{"formula": "NaSrAsO4", "sg": "Pnma", "xc": "r2SCAN", "mean Na Bader volume [Å3]": 8.7, "mean Sr Bader volume [Å3]": 18.0, "mean As Bader volume [Å3]": 8.0, "mean O Bader volume [Å3]": 18.6}
{"formula": "RbUPuO6", "sg": "C2/m", "xc": "r2SCAN+U", "mean Rb Bader volume [Å3]": 32.6, "mean U Bader volume [Å3]": 14.3, "mean Pu Bader volume [Å3]": 14.9, "mean O Bader volume [Å3]": 17.6}
{"formula": "YInGaSn", "sg": "Pmmm", "xc": "r2SCAN", "mean Y Bader volume [Å3]": 16.6, "mean In Bader volume [Å3]": 24.9, "mean Ga Bader volume [Å3]": 23.2, "mean Sn Bader volume [Å3]": 28.4}
{"formula": "K2Sn3Br8", "sg": "C2/m", "xc": "r2SCAN+rVV10", "mean K Bader volume [Å3]": 22.2, "mean Sn Bader volume [Å3]": 23.6, "mean Br Bader volume [Å3]": 42.0}